DFT results

ScCo (Pm-3m), (110) surface
functional: DFT-r2SCAN
adsorption energy of whole H2O in r2SCAN: -0.96 eV

GeVF5 (C2/c)
functional: DFT-r2SCAN
density: 3.69 g/cm³
energy above competing phases: 38 meV/atom
cohesive energy: 4.62 eV/atom

Mg27PoSe26 (#225)
functional: DFT-r2SCAN
density: 4.31 g/cm³
energy above competing phases: 24 meV/atom
cohesive energy: 3.54 eV/atom

Nb2Mn3Ca2Ba7O20 (#166), element: O, face: (0 0 1)
functional: r²SCAN+U
energy of a vacancy of O in a face: 3.72 eV

BiSbTe3 (R3m)
functional: vdW-DF-cx
step in the vacuum level across a free layer: 0.05 eV

rhombohedral BaTiO3 (R3m)
functional: the study of doping limits (r²SCAN, against HSE06's band edges)
n-type doping limit below the conduction-band bottom: -0.58 eV
p-type doping limit above the valence-band top: 1.05 eV

Al3Ni2Nd (#191)
functional: DFT-r2SCAN
bulk modulus: 117 GPa

TaVO5 (Pnma)
functional: r²SCAN+U
magnetic moment: 0.00 μB per atom

LiNbO3-type SnZnO3(10-10)
functional: HSE06, as a correction to r²SCAN+rVV10
ionisation energy by HSE06: 7.78 eV
electron affinity by HSE06: 4.60 eV

Lu2Se2S (Immm)
functional: G0W0@r²SCAN
calculated band gap by G0W0: 2.22 eV

Ti4N(201) (#65)
functional: the study of adsorption in HSE06 (starting from r²SCAN's structures)
adsorption energy of H by HSE06: -1.564 eV

SnCrSbO6 (#102)
functional: r²SCAN+U
calculated least direct gap: 2.51 eV
calculated band gap with spin-orbit coupling: 2.32 eV

Ni4Li3SbO8(10-1) (#12)
functional: band alignment (HSE06, as a correction to r²SCAN+rVV10)
remark: a learned potential puts a cut that couldn't be used 0.60 J/m² lower
limiting barrier from GaAs by HSE06: 0.54 eV
barrier for holes from GaAs by HSE06 at the most stable face: 0.54 eV
barrier for electrons from GaAs by HSE06 at the most stable face: 1.30 eV

TaBi3O7 (#20)
functional: DFT-HSE06
calculated least direct gap: 3.53 eV

PdP2 (#15)
functional: DFT-r2SCAN
formation energy: -0.50 eV per atom

DyS(100) (#225)
functional: DFT-r2SCAN
adsorption energy of whole NH3 in r2SCAN: -0.83 eV

MgCN2 (#166)
functional: DFT-r2SCAN
magnetic moment: 0.00 μB per atom

La3Re2O9 (P-1)
functional: r²SCAN+rVV10
elongation of the equilibrium shape: 1.01
flatness of the equilibrium shape: 1.037
share of the equilibrium shape on its main form of face: 20 %
mean surface energy of the equilibrium shape: 1.18 J/m²
formation energy of a 5 nm particle: -2.808 eV per atom
sphericity of the equilibrium shape: 0.91

orthorhombic HfSrO3(001) (#62), on: cation
functional: DFT-r2SCAN
remark: with the H2O split
adsorption energy of H2O on a metal or metalloid ion: -2.30 eV
adsorption energy of CO on a metal or metalloid ion less that of H2O: 1.81 eV

N2S3O5(20-1) (#14)
functional: r²SCAN+rVV10
surface energy: 0.17 J/m²

chalcopyrite CdSiP2
functional: r²SCAN+rVV10
formation energy: -0.28 eV per atom
experiment: formation enthalpy -108.8 kJ/mol

Bi2SnTe4 (R-3m)
functional: vdW-DF-cx
formation energy: -0.24 eV per atom
experiment: formation enthalpy -170.5 kJ/mol (298 K, EMF)

Ca3Ni6Sb4As2 (Immm)
functional: DFT-r2SCAN
bulk modulus: 85 GPa

In2CuAgTe2Se2 (#5), Na interstitial (Na_i)
functional: the study of a defect (r²SCAN+rVV10, against HSE06's band edges)
defect's formation energy in mid-gap, under the growth that favours it: 1.02 eV
interstitial's formation energy in mid-gap, from its element: -0.91 eV